Calculated properties

AmLiFrO3 [Cmcm] by DFT-r2SCAN -> electric field gradient V_zz at Fr 22.2 ×10²¹ V/m², asymmetry parameter of the electric field gradient at Fr 0.62, electric field gradient V_zz at Li 0.15 ×10²¹ V/m², asymmetry parameter of the electric field gradient at Li 0.67, abs(C_Q) for Li 0.150 MHz, frequency of the uppermost Li NQR line 0.080 MHz